At the EV93 level, ordered Zn<sub>0.2</sub>Cd<sub>0.8</sub>S<sub>0.4</sub>Te<sub>0.6</sub> [R3m] shows a m<sub>h</sub>* (harmonic average over directions) of 0.332 m0.

At the PBEsol level, ZrAuGa [F-43m] (remark: doubtful) shows a m<sub>h</sub>* (harmonic average over directions) of 0.272 m0.

At the v2-sregTM level, B<sub>6</sub>NP<sub>5</sub> [Pmm2] shows a m<sub>h</sub>* (harmonic average over directions) of 0.289 m0.

At the WC level, antiperovskite K<sub>3</sub>OBr shows a m<sub>h</sub>* (harmonic average over directions) of 1.212 m0.

At the r2SCAN level, Pb<sub>4</sub>Ta<sub>2</sub>O<sub>9</sub> [P6<sub>3</sub>/m] (remark: doubtful) shows a m<sub>h</sub>* (harmonic average over directions) of 1.150 m0.

According to HSE06, Rb<sub>2</sub>CaCl<sub>2</sub>Br<sub>2</sub> [I4/mmm] (remark: doubtful) has a m<sub>h</sub>* (harmonic average over directions) of 2.249 m0.

According to PBEsol, Al<sub>3</sub>P<sub>2</sub>As [Pmn2<sub>1</sub>] has a m<sub>h</sub>* (harmonic average over directions) of 0.397 m0, an isotropic shear modulus μ (Hill approximation) of 43.63 GPa, a VRH-averaged elastic modulus E of 111.1 GPa, a Hill-averaged Poisson ratio of 0.274 and an estimated Vickers hardness (empirical correlation) of 6.588 GPa.

At the r2SCAN level, KAg<sub>2</sub>PO<sub>4</sub> [I-42m] shows a m<sub>h</sub>* (harmonic average over directions) of 1.140 m0.

According to r2SCAN, MgZn<sub>5</sub>S<sub>5</sub>Se [Cm] has a m<sub>h</sub>* (harmonic average over directions) of 0.449 m0.

At the MS-PBEl level, Al<sub>2</sub>B<sub>4</sub>AsP<sub>5</sub> [Cm] shows a m<sub>h</sub>* (harmonic average over directions) of 0.377 m0.

At the LDA level, ZnSn<sub>3</sub>O<sub>4</sub> [Pmm2] shows a m<sub>h</sub>* (harmonic average over directions) of 0.581 m0.

According to r2SCAN, Fr<sub>2</sub>Tl<sub>3</sub>InCl<sub>6</sub> [Amm2] has a m<sub>h</sub>* (harmonic average over directions) of 0.734 m0.

According to LDA, BaMgC2O6 [R-3] (remark: doubtful) has a m<sub>h</sub>* (harmonic average over directions) of 2.684 m0.

According to r2SCAN, RbCdInI<sub>6</sub> [P312] has a m<sub>h</sub>* (harmonic average over directions) of 1.226 m0.

According to rev-vdW-DF2, Ca2MgS3 [Immm] has a m<sub>h</sub>* (harmonic average over directions) of 0.509 m0.

At the PBEsol level, CsNaCdSe<sub>2</sub> [I-4m2] shows a m<sub>h</sub>* (harmonic average over directions) of 0.459 m0, an isotropic shear modulus μ (Hill approximation) of 12.04 GPa, a VRH-averaged elastic modulus E of 30.45 GPa, a single-crystal elastic constant C11 of 47.70 GPa and a single-crystal elastic constant C12 of 12.31 GPa.